First-principles data

Formula; System; Functional; Remark; Result
AlHCl2 adsorbed on W(110); -; r2SCAN+rVV10//rev-vdW-DF2; the same calculation in rev-vdW-DF2 missed its lab check; "ΔE_ads (negative for stable adsorption) -3.38 eV; ΔEf (vs. Al(s), HCl(g), H2(g)) -5.06 eV"
RuO4/α-cristobalite SiO2(101) with 4.9 Si–CH3 nm⁻²; adsorbed as the whole molecule, 0.61 per square nanometre; RPBE-D3//r2SCAN+rVV10; "not checked against measurements; at best metastable, as a reacted form is lower in r2SCAN+rVV10"; binding energy to the surface (negative if bound) -0.38 eV
AlEt2Cl adsorbed on bare Cu(111); adsorbed as the whole molecule, 1.14 per square nanometre; vdW-DF2; "the same calculation in r2SCAN+rVV10 missed its lab check; counts from the monomer, though the vapour can be largely dimers"; binding energy to the surface (negative if bound) -0.65 eV
AlMeCl2 adsorbed on hydroxylated monoclinic HfO2(-111), with 2.3 terminal OH and 2.3 bridging OH per nm²; adsorbed as the whole molecule, 0.76 per square nanometre; rev-vdW-DF2//r2SCAN+rVV10; "not checked against measurements; counts from the monomer, though the vapour can be largely dimers; a bond of the surface opens"; binding energy to the surface (negative if bound) -2.74 eV
Ru(chd)(CO)3 adsorbed on Ru/Si-terminated CsCl-type RuSi(110); chd: 1,3-cyclohexadiene; r2SCAN+rVV10//rev-vdW-DF2; the same calculation in rev-vdW-DF2 missed its lab check; "ΔE_ads (negative for stable adsorption) -0.75 eV; ΔEf [Ru(s), CH4(g), H2O(g), H2(g) reference] 12.84 eV"
HNMe2 adsorbed on bare α-Al2O3(0001); adsorbed as the whole molecule, 0.73 per square nanometre; HSE06-D3//r2SCAN+rVV10; -; binding energy to the surface (negative if bound) -2.25 eV
CH3C(CH3)C(CH3)CH3 adsorbed on Ru(10-11); -; r2SCAN+rVV10//rev-vdW-DF2; the same calculation in rev-vdW-DF2 missed its lab check; "ΔE_ads (negative for stable adsorption) -1.83 eV; E_form using CH4 gas and H2 gas as references 3.22 eV"
CH3NH2 adsorbed on Si-terminated tetragonal WSi2(112); -; optB88-vdW//rev-vdW-DF2; the same calculation in rev-vdW-DF2 missed its lab check; "ΔE_ads (negative for stable adsorption) -1.27 eV; energy of formation from CH4(g), NH3(g) and H2(g) -0.24 eV"
Ti(NMe2)4 adsorbed on hydroxylated hexagonal La2O3(0001), with 10.0 OH per nm²; adsorbed as the whole molecule, 0.83 per square nanometre; r2SCAN+rVV10 in VASP; "not checked against measurements; one of several forms of this termination; the surface is metastable, as it has a lower form"; binding energy to the surface (negative if bound) -1.28 eV
SiH3(NMe2) adsorbed on bare β-Ga2O3(010); adsorbed as the whole molecule, 0.73 per square nanometre; ωB97M-V//r2SCAN+rVV10; "not checked against measurements; the surface is metastable, as it has a lower form; at best metastable, as a reacted form is lower in r2SCAN+rVV10"; binding energy to the surface (negative if bound) -2.53 eV
Br2 adsorbed on monolayer MoS2 (freestanding); adsorbed as the whole molecule, 0.72 per square nanometre; rev-vdW-DF2//r2SCAN+rVV10; not checked against measurements; binding energy to the surface (negative if bound) -0.38 eV
CH3CH(CH3)CH3 adsorbed on the Al-terminated θ-CuAl2(001) surface; -; r2SCAN+rVV10//rev-vdW-DF2; the same calculation in rev-vdW-DF2 missed its lab check; "ΔE_ads (negative for stable adsorption) -0.33 eV; E_form using CH4 gas and H2 gas as references 1.82 eV"